Computed values

Ga/Ta co-substituted ZrO2 (monoclinic, P21/c) with cation fractions of 3.12% and 3.12%, respectively, fully relaxed, single Zr30GaTaO64 SQS by r²SCAN+rVV10 (remark: not checked against measurements) → bulk modulus (Voigt–Reuss–Hill average) 171 GPa, polycrystalline shear modulus in the Hill approximation 90 GPa
polar Pca2₁ phase of HfO2 with 12.5 cat.% Lu and 12.5 cat.% Nb, fully relaxed, single Hf24Lu4Nb4O64 SQS by r²SCAN (remark: not checked against measurements) → bulk modulus (Voigt–Reuss–Hill average) 199 GPa, polycrystalline shear modulus in the Hill approximation 109 GPa
polar orthorhombic (Pca21) HfO2 with Gd on 12.5% of the cation sites and Ta on 12.5% of the cation sites, stress-free, one quasi-random Hf24Gd4Ta4O64 cell by HSE06 (remark: not checked against measurements) → bulk modulus (Voigt–Reuss–Hill average) 188 GPa, polycrystalline shear modulus in the Hill approximation 103 GPa
monoclinic (P21/c) Hf0.5Zr0.5O2 with Al on 3.12% and Y on 3.12% of cation sites and compensating vacancies on 1.56% of O sites, fully relaxed, single Hf15Zr15AlYO63 SQS by r²SCAN+rVV10 (remark: not checked against measurements) → bulk modulus (Voigt–Reuss–Hill average) 184 GPa, polycrystalline shear modulus in the Hill approximation 97 GPa
Pca2_1 ZrO2:Ca with 3.12% Ca on the cation sublattice and 1.56% compensating plus 3.12% uncompensated V_O on the O sublattice, fully relaxed, single Zr31CaO61 SQS by r²SCAN+rVV10 (remark: not checked against measurements) → bulk modulus (Voigt–Reuss–Hill average) 201 GPa, polycrystalline shear modulus in the Hill approximation 96 GPa
ZrO2 in the polar orthorhombic Pca2_1 structure doped with Si at 6.25% of cation sites and containing uncompensated O vacancies at 3.12% of O sites, fully relaxed, single Zr30Si2O62 SQS by r²SCAN (remark: not checked against measurements) → bulk modulus (Voigt–Reuss–Hill average) 192 GPa, polycrystalline shear modulus in the Hill approximation 84 GPa
ZrO2 in the polar orthorhombic Pca2_1 structure doped with Sn at 3.12% of cation sites and containing uncompensated O vacancies at 1.56% of O sites, fully relaxed, single Zr31SnO63 SQS by PBEsol (remark: not checked against measurements) → bulk modulus (Voigt–Reuss–Hill average) 194 GPa, polycrystalline shear modulus in the Hill approximation 98 GPa
polar orthorhombic (Pca21) HfO2 with Ce on 6.25% of the cation sites, stress-free, one quasi-random Hf30Ce2O64 cell by r²SCAN+rVV10 (remark: not checked against measurements) → bulk modulus (Voigt–Reuss–Hill average) 225 GPa, polycrystalline shear modulus in the Hill approximation 115 GPa
Pca2_1 Hf0.5Zr0.5O2:Ca with 3.12% Ca on the cation sublattice and 1.56% compensating plus 3.12% uncompensated V_O on the O sublattice, fully relaxed, single Zr16Hf15CaO61 SQS by HSE06 (remark: not checked against measurements) → bulk modulus (Voigt–Reuss–Hill average) 210 GPa, polycrystalline shear modulus in the Hill approximation 104 GPa
(Al,Ge):Hf0.5Zr0.5O2, tetragonal P42/nmc, 12.5% Al plus 6.25% Ge cation-site substitution with compensating vacancies on 3.12% of O sites, fully relaxed, single Hf13Zr13Al4Ge2O62 SQS by r²SCAN+rVV10 (remark: not checked against measurements; the tetragonal cell is distorted, and is tetragonal only on average) → bulk modulus (Voigt–Reuss–Hill average) 197 GPa, polycrystalline shear modulus in the Hill approximation 82 GPa
polar orthorhombic (Pca21) Hf0.5Zr0.5O2 with N on 9.38% of the anion sites and compensating vacancies on 4.69% of the O sites, stress-free, one quasi-random Hf16Zr16O55N6 cell by r²SCAN+rVV10 (remark: not checked against measurements; a more distorted form of the stress-free polar phase is lower) → bulk modulus (Voigt–Reuss–Hill average) 224 GPa, polycrystalline shear modulus in the Hill approximation 97 GPa
gadolinium- and titanium-doped Pca2_1 ZrO2 with the two dopants on 12.5% and 6.25% of the cation sites respectively and 3.12% of the O sites vacant for charge compensation, fully relaxed, single Zr26Gd4Ti2O62 SQS by PBEsol (remark: not checked against measurements; the polar phase is strongly distorted) → bulk modulus (Voigt–Reuss–Hill average) 198 GPa, polycrystalline shear modulus in the Hill approximation 84 GPa
Nd-substituted polar orthorhombic Hf0.5Zr0.5O2 with Nd on 12.5% of cation sites and 3.12% of the O sites vacant to compensate it, fully relaxed, single Hf14Zr14Nd4O62 SQS by r²SCAN (remark: not checked against measurements) → bulk modulus (Voigt–Reuss–Hill average) 192 GPa, polycrystalline shear modulus in the Hill approximation 85 GPa
tetragonal (P42/nmc) ZrO2 doped with Ge on 3.12% of the cation sites, plus uncompensated vacancies on 1.56% of the O sites, fully relaxed, single Zr31GeO63 SQS by r²SCAN+rVV10 (remark: not checked against measurements) → bulk modulus (Voigt–Reuss–Hill average) 184 GPa, polycrystalline shear modulus in the Hill approximation 62 GPa
Co-substituted polar orthorhombic ZrO2 with Co on 9.38% of cation sites and 4.69% of the O sites vacant to compensate it, fully relaxed, single Zr29Co3O61 SQS by r²SCAN (remark: not checked against measurements) → bulk modulus (Voigt–Reuss–Hill average) 195 GPa, polycrystalline shear modulus in the Hill approximation 83 GPa
aluminum- and yttrium-doped Pca2_1 ZrO2 with the two dopants on 3.12% and 3.12% of the cation sites respectively and 1.56% of the O sites vacant for charge compensation, fully relaxed, single Zr30AlYO63 SQS by PBEsol (remark: not checked against measurements) → bulk modulus (Voigt–Reuss–Hill average) 195 GPa, polycrystalline shear modulus in the Hill approximation 93 GPa
Zn-substituted polar orthorhombic Hf0.5Zr0.5O2 with Zn on 9.38% of cation sites and 4.69% of the O sites vacant to compensate it, fully relaxed, single Zr15Hf14Zn3O61 SQS by HSE06 (remark: not checked against measurements) → bulk modulus (Voigt–Reuss–Hill average) 193 GPa, polycrystalline shear modulus in the Hill approximation 86 GPa
polar orthorhombic (Pca21) ZrO2 with Lu on 3.12% of the cation sites and Nb on 3.12% of the cation sites, stress-free, one quasi-random Zr30LuNbO64 cell by r²SCAN (remark: not checked against measurements) → bulk modulus (Voigt–Reuss–Hill average) 200 GPa, polycrystalline shear modulus in the Hill approximation 105 GPa
polar orthorhombic (Pca21) Hf0.25Zr0.75O2 with uncompensated vacancies on 6.25% of the O sites, stress-free, one quasi-random Zr24Hf8O60 cell by r²SCAN (remark: not checked against measurements) → bulk modulus (Voigt–Reuss–Hill average) 195 GPa, polycrystalline shear modulus in the Hill approximation 102 GPa
polar orthorhombic (Pca21) Hf0.5Zr0.5O2 with Ti on 9.38% of the cation sites, stress-free, one quasi-random Zr15Hf14Ti3O64 cell by LDA (remark: not checked against measurements) → bulk modulus (Voigt–Reuss–Hill average) 203 GPa, polycrystalline shear modulus in the Hill approximation 109 GPa
orthorhombic (oIII, Pca2_1) Hf0.75Zr0.25O2 with 6.25% of its oxygen sites left vacant without charge compensation, fully relaxed, single Hf24Zr8O60 SQS by PBEsol (remark: not checked against measurements) → bulk modulus (Voigt–Reuss–Hill average) 202 GPa, polycrystalline shear modulus in the Hill approximation 103 GPa
Y-substituted polar orthorhombic HfO2 with Y on 18.8% of cation sites and 4.69% of the O sites vacant to compensate it, fully relaxed, single Hf26Y6O61 SQS by PBEsol (remark: not checked against measurements; the polar phase is strongly distorted) → bulk modulus (Voigt–Reuss–Hill average) 202 GPa, polycrystalline shear modulus in the Hill approximation 87 GPa
monoclinic (P21/c) HfO2 with La on 6.25% of the cation sites, Sc on 6.25% of the cation sites and compensating vacancies on 3.12% of the O sites, stress-free, one quasi-random Hf28La2Sc2O62 cell by r²SCAN+rVV10 (remark: not checked against measurements) → bulk modulus (Voigt–Reuss–Hill average) 147 GPa, polycrystalline shear modulus in the Hill approximation 84 GPa
Mg-substituted polar orthorhombic HfO2 with Mg on 3.12% of cation sites and 1.56% of the O sites vacant to compensate it, fully relaxed, single Hf31MgO63 SQS by HSE06 (remark: not checked against measurements) → bulk modulus (Voigt–Reuss–Hill average) 211 GPa, polycrystalline shear modulus in the Hill approximation 111 GPa
Hf0.5Zr0.5O2 in the polar orthorhombic Pca2_1 structure doped with Ge at 6.25% of cation sites and containing uncompensated O vacancies at 1.56% of O sites, fully relaxed, single Hf15Zr15Ge2O63 SQS by r²SCAN+rVV10 (remark: not checked against measurements) → bulk modulus (Voigt–Reuss–Hill average) 197 GPa, polycrystalline shear modulus in the Hill approximation 101 GPa
polar o-Hf0.5Zr0.5O2 with 18.8% of the cations replaced by Ce, fully relaxed, single Hf13Zr13Ce6O64 SQS by LDA (remark: not checked against measurements) → bulk modulus (Voigt–Reuss–Hill average) 231 GPa, polycrystalline shear modulus in the Hill approximation 98 GPa
Pb-substituted polar orthorhombic Hf0.5Zr0.5O2 with Pb on 3.12% of cation sites and 1.56% of the O sites vacant to compensate it, fully relaxed, single Zr16Hf15PbO63 SQS by r²SCAN (remark: not checked against measurements) → bulk modulus (Voigt–Reuss–Hill average) 199 GPa, polycrystalline shear modulus in the Hill approximation 105 GPa
polar o-HfO2 with 3.12% of the cations replaced by Ti, fully relaxed, single Hf31TiO64 SQS by LDA (remark: not checked against measurements) → bulk modulus (Voigt–Reuss–Hill average) 235 GPa, polycrystalline shear modulus in the Hill approximation 120 GPa
monoclinic HfO2, space group P21/c, doped with samarium (18.8% of cation sites) and containing 4.69% compensating oxygen vacancies, fully relaxed, single Hf26Sm6O61 SQS by r²SCAN+rVV10 (remark: not checked against measurements) → bulk modulus (Voigt–Reuss–Hill average) 186 GPa, polycrystalline shear modulus in the Hill approximation 85 GPa
gadolinium- and titanium-doped Pca2_1 Hf0.5Zr0.5O2 with the two dopants on 12.5% and 6.25% of the cation sites respectively and 3.12% of the O sites vacant for charge compensation, fully relaxed, single Hf13Zr13Gd4Ti2O62 SQS by r²SCAN (remark: not checked against measurements; the polar phase is strongly distorted) → bulk modulus (Voigt–Reuss–Hill average) 204 GPa, polycrystalline shear modulus in the Hill approximation 89 GPa
tetragonal (P42/nmc) Hf0.5Zr0.5O2 with La on 6.25% of the cation sites, compensating vacancies on 1.56% of the O sites and uncompensated vacancies on 3.12% of the O sites, stress-free, one quasi-random Hf15Zr15La2O61 cell by r²SCAN+rVV10 (remark: not checked against measurements; the tetragonal cell is distorted, and is tetragonal only on average) → bulk modulus (Voigt–Reuss–Hill average) 203 GPa, polycrystalline shear modulus in the Hill approximation 67 GPa
monoclinic Hf0.5Zr0.5O2, space group P21/c, doped with barium (3.12% of cation sites) and containing 1.56% compensating oxygen vacancies, fully relaxed, single Zr16Hf15BaO63 SQS by r²SCAN+rVV10 (remark: not checked against measurements) → bulk modulus (Voigt–Reuss–Hill average) 169 GPa, polycrystalline shear modulus in the Hill approximation 94 GPa